Calculated properties

1. O-site N dopant in low-density a-InGaZnO4 (5.53 g/cc), at an O site originally bonded to Ga at 1.83 Å, Zn at 1.98 Å, In at 2.16 Å, Zn at 2.49 Å: r²SCAN (remark: a learned potential made the glass; not checked against measurements, and a related check on crystals missed; a single hole may be bound too weakly; one site in one model) effective correlation energy U_eff 0.94 eV